Simulation summary

| formula | symmetry | functional | remark | hole mass (harmonic mean over directions) [m_e] |
|---|---|---|---|---|
| Na2ZnBr4 | Cmmm | HSE06 | doubtful | 1.189 |
| Cu2Al4AsPSe4 | C222 | PBEsol | - | 0.354 |